[r2SCAN] Ti6TaRe2 (space group I4/mmm): V/N = 17 A^3/atom
[r2SCAN] NbPtGe (space group Pnma), (210) surface: r2SCAN energy change on adsorption of CH4 without dissociation = -0.24 eV
[r2SCAN] AgAuTeS3 (space group P21/m, no. 11): mass density = 6.27 g/cm3, E_compound − E_competing phases = 21 meV per atom, atomization energy per atom = 2.96 eV/atom
[r2SCAN] FeAl2O4 (space group I41/amd, no. 141): max. atomic moment = 3.24 μ_B, saturation magnetic polarisation Js = 0.00 T, energetic preference for ferromagnetism over the lowest-lying alternative ordering = -25 meV per magnetic atom
[r2SCAN] ScIrCu(112) surface (space group Imma, no. 74): surface energy σ = 1.9 J m⁻²
[r2SCAN] ThTaC2(102) surface (space group Pnma, no. 62): surface energy σ = 2.0 J m⁻²
[r2SCAN] La2Zr2O7 (space group Fd-3m), neutral O vacancy: change in net spin moment caused by a single vacancy = 0.00 μ_B
[HSE06] Cu2MnSiSe4 (space group Pmn21, no. 31): calculated band gap = 2.1 eV